Computed values

| Compound | Symmetry | Theory | Remark | Result |
|---|---|---|---|---|
| GaCuY2 | P4/mmm, no. 123 | r²SCAN | metallic, and in good metals electrons carry most of the heat | electronic part of the thermal conductivity at 300 K derived from the electrical resistivity via the W–F law 18 W/(m·K); ratio of bulk to shear moduli (K/G) 1.81; vl 4.62 km s⁻¹; transverse wave speed cT 2.60 km s⁻¹; mean acoustic wave velocity 2.90 km s⁻¹; θ_Debye 308 K; theoretical minimum κL 0.70 W/(m·K) |
| Nb3O5 | Cc, no. 9 | r²SCAN | - | effective mass of electrons 2.00 m0 |
| Ga4Pd2RuCa | R-3m, no. 166 | r²SCAN | - | interband contribution to ε2 at 3 eV 9.1; interband contribution to ε2 at 5 eV 7.3 |
| Mg2ZrAg3 | P4/mmm | r²SCAN | - | ⟨V_Bader⟩(Mg) 6.3 Å³; ⟨V_Bader⟩(Zr) 16.8 Å³; ⟨V_Bader⟩(Ag) 27.6 Å³ |
| CrB-type NiHf | - | r²SCAN | - | dNN(Ni–Ni) 2.61 Å; closest Hf–Ni contact distance 2.64 Å |
| Mg5CuAu4 | P4/mmm | r²SCAN | - | average Bader charge of Mg 1.61 e; average Bader charge of Cu -1.41 e; average Bader charge of Au -1.66 e |
| AgAsF7 | Imma, no. 74 | HSE06 | - | computed Eg 3.0 eV |
| Li3Tm2ScSe6 | C2/m | r²SCAN | - | effective mass of electrons 0.54 m0 |
| Ta7Nb2Rh2 | P-1 | r²SCAN | - | Fermi-level DOS projected onto Ta 5d orbitals (per eV per Ta atom) 0.67; Fermi-level DOS projected onto Nb 4d orbitals (per eV per Nb atom) 0.62; Fermi-level DOS projected onto Rh 4d orbitals (per eV per Rh atom) 0.59 |
| AgCu5Y6 | Cmmm, no. 65 | r²SCAN | - | interband contribution to ε2 at 3 eV 6.2; interband contribution to ε2 at 5 eV 8.0 |
| LiBr7 | P-1 | r²SCAN+rVV10 | - | stiffness coefficient c44 3.5 GPa; stiffness coefficient c55 4.4 GPa; stiffness coefficient c66 2.8 GPa; stiffness coefficient c14 0.1 GPa; stiffness coefficient c15 -1.1 GPa; stiffness coefficient c16 -1.0 GPa |
| Na2BaCaCl6 | R3 | HSE06 | - | computed direct band gap 6.73 eV; computed band gap in the presence of spin-orbit coupling 6.71 eV |